Computed values

Task: estimate the DD-RSH-CAM result for BaSn2Te3 (space group C2/c).
Answer: calculated E$_{g}$ 1.43 eV

Task: estimate the QSGW result for ScInAlN$_{3}$ (space group #156) (+1% equibiaxial strain in (0001)).
Answer: calculated E$_{g}$ 3.45 eV